With r2SCAN+rVV10, we obtain for the band of the antisymmetric N-C stretch of CH3 bonded to N (mixed with the rock of CH3 bonded to N; 3 modes per cell) at the reacting site after the step O-H* + Mo(NMe2)4 → O-Mo(NMe2)3* + HNMe2 on hydroxylated α-cristobalite SiO$_2$(101) (single silanols, 4.9 OH/nm²) (simulation cell of 1.6 nm²) (remark: the product may have lower forms) a mean length of the stretching bonds of 1.458 Å, a Cartesian force constant between the bond's two atoms (along the bond) of 18.4 eV/Å² and a share of the named motion in the band of 67 %.